Simulation summary

tetragonal CoNi2RuSi8 (space group #123) | MS2 (remark: doubtful: it includes the strain energy of another functional's geometry) | energy of mixing from Ni3RuSi8 and Co3RuSi8 in the Pm-3m structure: -13.23 meV/atom